* cleavage of the Mo–O bond by H3PO4 in water for the MoO2(OH)-OMoO2OH cluster model of MoO3, no further explicit waters, etchant at 1 mol/L, a path on which the metal first binds the new group: ωB97M-V/C-PCM//B3LYP-D4 (remark: this method missed its lab check; the change with temperature is unreliable; the metal has fewer neighbors than in many solids, so may react far more easily than its film; the metal may hold too few waters; ωB97M-V's barriers on metals are below measured ones; forms with a further bridge, which can be much lower, were left out) per-bond log10 TST rate (rate in s⁻¹) for 1 M etchant at T = 80 °C 6.3, per-bond log10 TST rate (rate in s⁻¹) for 1 M etchant at T = 160 °C 6.3
* HF2⁻-mediated Si–O bond scission in the SiO2 model cluster SiF3-OSiH3 in water, 4 further explicit waters, etchant at 1 mol/L, associative path: LC-ωPBE-D3(BJ)/SMD//B3LYP-D4 (remark: this method missed its lab check; the change with temperature is unreliable) per-bond log10 TST rate (rate in s⁻¹) for 1 M etchant at T = 80 °C 6.8
* HF2⁻-mediated Si–Ge bond scission in the SiGe model cluster Si(OH)3-Ge(GeH3)3 in water, 3 further explicit waters, etchant at 1 mol/L, associative path: ωB97M-V/C-PCM//B3LYP-D4 (remark: this method missed its lab check; the change with temperature is unreliable; ωB97M-V's barriers for Ge and SiGe are far above those from measured etch rates) per-bond log10 TST rate (rate in s⁻¹) for 1 M etchant at T = 80 °C 3.7
* F⁻-mediated splitting of Si(OSiH3)(OH)2-OSiH3 (SiO2 model cluster) at its Si–O bond under aqueous conditions, 2 further explicit waters, etchant at 1 mol/L, associative path: r²SCAN-D4/SMD//B3LYP-D4 (remark: this method missed its lab check; the change with temperature is unreliable) per-bond log10 TST rate (rate in s⁻¹) for 1 M etchant at T = 80 °C 5.2
* reaction of Si(GeH3)3–GeH3 (model compound for SiGe) with HF and the H3O⁺ ion that cleaves the Si–Ge linkage in water, 3 further explicit waters, etchant at 1 mol/L, its parts already together, direct path with no adduct: ωB97M-V/C-PCM//B3LYP-D4 (remark: this method missed its lab check; the change with temperature is unreliable; ωB97M-V's barriers for Ge and SiGe are far above those from measured etch rates) log10(k_Eyring/s⁻¹) per bond at 80 °C with 1 mol/L pre-associated etchant -14.6
* aqueous cleavage of the Si-O bond of Si(OH)3-OB(OH)3⁻ (a cluster model of borosilicate glass) by OH⁻ with N(CH3)4⁺, 3 further explicit waters, etchant at 1 mol/L, its parts already together, associative path: LC-ωPBE-D3(BJ)/SMD//B3LYP-D4 (remark: this method missed its lab check; the change with temperature is unreliable) log10(k_Eyring/s⁻¹) per bond at 80 °C with 1 mol/L pre-associated etchant 2.2
* cleavage of the Al–N bond by NH3 in water for the Al(OH)2(H2O)-NHAl(OH)2(H2O) cluster model of AlN, 3 further explicit waters, etchant at 1 mol/L, a path on which the metal first binds the new group: LC-ωPBE-D3(BJ)/SMD//B3LYP-D4 (remark: this method missed its lab check; the metal has fewer neighbors than in many solids, so may react far more easily than its film; the metal may hold too few waters; ωB97M-V's barriers on metals are below measured ones; forms with a further bridge, which can be much lower, were left out) per-bond log10 TST rate (rate in s⁻¹) for 1 M etchant at T = 25 °C 1.4
* Si-O cleavage by aqueous HO2⁻ (O-O bond preserved) in a Si(OSiH3)2F-OSiH3 cluster representing SiO2, 3 further explicit waters, etchant at 1 mol/L, associative path: PBE0-D3(BJ)/SMD//B3LYP-D4 (remark: this method missed its lab check; the change with temperature is unreliable; another of the molecules may react from a side branch more easily) per-bond log10 TST rate (rate in s⁻¹) for 1 M etchant at T = 80 °C 3.7
* the aqueous cleavage of the Ge-O bond of GeF3-OSi(OH)3 (a cluster model of a silicate of Ge) by water, 3 further explicit waters, in pure water, associative path: LC-ωPBE-D3(BJ)/SMD//B3LYP-D4 (remark: this method missed its lab check; the change with temperature is unreliable) log10(k_Eyring/s⁻¹) per bond at 80 °C in pure water 5.5, log10(k_Eyring/s⁻¹) per bond at 160 °C in pure water 6.7
* Si–Ge bond scission in aqueous Si(OH)3-GeH3, a molecular model of SiGe, by H2O with the aid of H3PO4, 3 further explicit waters, etchant at 1 mol/L, associative path: PBE0-D3(BJ)/SMD//B3LYP-D4 (remark: this method missed its lab check; the change with temperature is unreliable; ωB97M-V's barriers for Ge and SiGe are far above those from measured etch rates) per-bond log10 TST rate (rate in s⁻¹) for 1 M etchant at T = 80 °C -1.4, per-bond log10 TST rate (rate in s⁻¹) for 1 M etchant at T = 160 °C -0.8
* acidic hydrolysis of Si(OH)3-OH at the Si-O bond by H3O⁺ in aqueous solution, no further explicit waters, etchant at 1 mol/L, associative path: PBE0-D3(BJ)/SMD//B3LYP-D4 (remark: this method missed its lab check; the change with temperature is unreliable; with so few waters the barrier may be far off) per-bond log10 TST rate (rate in s⁻¹) for 1 M etchant at T = 80 °C 5.2, per-bond log10 TST rate (rate in s⁻¹) for 1 M etchant at T = 160 °C 5.9
* the aqueous cleavage of the Si-O bond of Si(OH)F2-OSiH3 (a cluster model of SiO2) by OH⁻, no further explicit waters, etchant at 1 mol/L, associative path: DLPNO-CCSD(T)/CBS//B3LYP-D4 plus ωB97M-V/SMD solvation (remark: this method missed its lab check; the change with temperature is unreliable; with so few waters the barrier may be far off) per-bond log10 TST rate (rate in s⁻¹) for 1 M etchant at T = 80 °C 1.4
* the aqueous cleavage of the Al-N bond of Al(NH2)2(NH3)-NHAl(NH2)2(NH3) (a cluster model of AlN) by HF, 3 further explicit waters, etchant at 1 mol/L, a path on which the metal first binds the new group: PBE0-D3(BJ)/SMD//B3LYP-D4 (remark: this method missed its lab check; the change with temperature is unreliable; the metal has fewer neighbors than in many solids, so may react far more easily than its film; the metal may hold too few waters; ωB97M-V's barriers on metals are below measured ones; forms with a further bridge, which can be much lower, were left out) per-bond log10 TST rate (rate in s⁻¹) for 1 M etchant at T = 80 °C 5.4
* the aqueous cleavage of the Si-H bond of Si(CH3)3-H (a cluster model of hydrogen-rich SiC or SiCO) by water, 3 further explicit waters, in pure water, direct path with no adduct: DLPNO-CCSD(T)/CBS//B3LYP-D4 plus ωB97M-V/SMD solvation (remark: this method missed its lab check; the change with temperature is unreliable) log10(k_Eyring/s⁻¹) per bond at 80 °C in pure water -15.7, log10(k_Eyring/s⁻¹) per bond at 160 °C in pure water -11.5
* bond-cleaving attack of HF, accompanied by HCl, on the Si–N bond of the Si3N4 cluster model Si(NHSiH3)(OH)2-NHSiH3 in water, 3 further explicit waters, etchant at 1 mol/L, its parts already together, associative path: LC-ωPBE-D3(BJ)/SMD//B3LYP-D4 (remark: this method missed its lab check; the change with temperature is unreliable; ωB97M-V's Si-N barriers are far below those from measured etch rates) log10(k_Eyring/s⁻¹) per bond at 80 °C with 1 mol/L pre-associated etchant 7.6
* acidic Zr–O hydrolysis (cluster: ZrF3-OZr(OH)3, model for: ZrO2, etchant: aq. H3O⁺), 3 further explicit waters, etchant at 1 mol/L, hydrolysis: PBE0-D3(BJ)/SMD//B3LYP-D4 (remark: this method missed its lab check; the change with temperature is unreliable; the metal has fewer neighbors than in many solids, so may react far more easily than its film; the metal may hold too few waters; ωB97M-V's barriers on metals are below measured ones; forms with a further bridge, which can be much lower, were left out) per-bond log10 TST rate (rate in s⁻¹) for 1 M etchant at T = 80 °C 5.2, per-bond log10 TST rate (rate in s⁻¹) for 1 M etchant at T = 160 °C 6.7
* aqueous-phase water attack that cleaves the Si-C bond of a low-k carbon-doped oxide model (the Si(OH)3-CH3 cluster), 2 further explicit waters, in pure water, direct path with no adduct: PBE0-D3(BJ)/SMD//B3LYP-D4 (remark: this method missed its lab check; the change with temperature is unreliable) log10(k_Eyring/s⁻¹) per bond at 80 °C in pure water -19.4, log10(k_Eyring/s⁻¹) per bond at 160 °C in pure water -15.3
* SiGe oxide etching by HF2⁻(aq) (cluster Ge(OH)3-OSiH3, Ge-O bond broken), no further explicit waters, etchant at 1 mol/L, associative path: DLPNO-CCSD(T)/CBS//B3LYP-D4 plus ωB97M-V/SMD solvation (remark: this method missed its lab check; the change with temperature is unreliable; with so few waters the barrier may be far off) per-bond log10 TST rate (rate in s⁻¹) for 1 M etchant at T = 80 °C 7.4
* the aqueous cleavage of the Si-N bond of Si(NHSiH3)2(OH)-NHSiH3 (a cluster model of silicon nitride) by H2O2 (keeping its O-O bond), 3 further explicit waters, etchant at 1 mol/L, associative path: r²SCAN-D4/SMD//B3LYP-D4 (remark: this method missed its lab check; the change with temperature is unreliable; ωB97M-V's Si-N barriers are far below those from measured etch rates) per-bond log10 TST rate (rate in s⁻¹) for 1 M etchant at T = 80 °C -1.2
* HF2⁻-mediated Si–O bond scission in the SiO2 model cluster Si(OH)2F-OSi(OH)3 in water, 4 further explicit waters, etchant at 1 mol/L, associative path: ωB97M-V/C-PCM//B3LYP-D4 (remark: this method missed its lab check; the change with temperature is unreliable; the vibrations don't confirm a saddle) per-bond log10 TST rate (rate in s⁻¹) for 1 M etchant at T = 80 °C 7.4
* cleavage of the Sn–O bond by H3PO4 in water for the Sn(OH)3-OSn(OH)3 cluster model of SnO2, 6 further explicit waters, etchant at 1 mol/L, a path on which the metal first binds the new group: PBE0-D3(BJ)/SMD//B3LYP-D4 (remark: this method missed its lab check; the change with temperature is unreliable; the metal has fewer neighbors than in many solids, so may react far more easily than its film; the metal may hold too few waters; ωB97M-V's barriers on metals are below measured ones; forms with a further bridge, which can be much lower, were left out) per-bond log10 TST rate (rate in s⁻¹) for 1 M etchant at T = 80 °C 3.2, per-bond log10 TST rate (rate in s⁻¹) for 1 M etchant at T = 160 °C 5.1
* scission of the Si-N bond of SiF3-NHSiF3 (a Si3N4 model cluster) by OH⁻ in aqueous solution, 3 further explicit waters, etchant at 1 mol/L, associative path: PBE0-D3(BJ)/SMD//B3LYP-D4 (remark: this method missed its lab check; the change with temperature is unreliable; ωB97M-V's Si-N barriers are far below those from measured etch rates) per-bond log10 TST rate (rate in s⁻¹) for 1 M etchant at T = 80 °C 0.6
* the aqueous oxidation of the Si-H bond of Si(SiH3)3-H (a cluster model of silicon) by HO2⁻, 1 further explicit water, etchant at 1 mol/L, multistep oxidation: ωB97M-V/C-PCM//B3LYP-D4 (remark: this method missed its lab check; the change with temperature is unreliable; probably too high, as this functional overestimates saddles with a long O-O bond; with so few waters the barrier may be far off) per-bond log10 TST rate (rate in s⁻¹) for 1 M etchant at T = 80 °C 1.3
* Ge–Ge scission by F⁻ in aqueous media (germanium modeled as the Ge(GeH3)(OH)2–GeH3 cluster), no further explicit waters, etchant at 1 mol/L, associative path: r²SCAN-D4/SMD//B3LYP-D4 (remark: this method missed its lab check; the change with temperature is unreliable; with so few waters the barrier may be far off; ωB97M-V's barriers for Ge and SiGe are far above those from measured etch rates) per-bond log10 TST rate (rate in s⁻¹) for 1 M etchant at T = 80 °C 4.4